Computed values

ZrCd2 in Fd-3m, Au substituting for Cd, 1 in 16 by PET-OMat-S (machine-learned potential) -> energy of substitution -0.5 eV